formula & symmetry & theory & remark & intrinsic carrier concentration n$_i$ at T = 300 K [cm⁻³] & intrinsic carrier concentration n$_i$ at T = 600 K [cm⁻³] & intrinsic carrier concentration n$_i$ at T = 900 K [cm⁻³] \\
\hline
orthorhombic Al1 Bi2 Li1 Rb2 & Ibam & r2SCAN + spin-orbit coupling & The undoped crystal's own electrons and holes change the coefficient by 10 μV/K or more up to 10¹⁸ per cm³ at 600 K and up to 10¹⁹ at 900 K, and the second set's often at heavier doping and lower temperature too. Those values hang on the gap, and on giving electrons and holes the same relaxation time. r2SCAN usually makes a gap too narrow. HSE06 gives these bands a gap of 0.55 eV & 9.7e+13 & 1.1e+17 & 2.2e+18 \\